Formula & Case & Functional & Remark & E$_{seg}$ (best site, relative to the matching site in bulk CuAl$_{2}$, negative if bound) [eV] \\
\hline
W substituting for Al at the Σ5 (310)[001] symmetric tilt grain boundary in θ-CuAl2 & 1.1 solute atoms per nm² & DFT-r2SCAN & not checked against measurements; may include another fault beside the boundary & -0.55 \\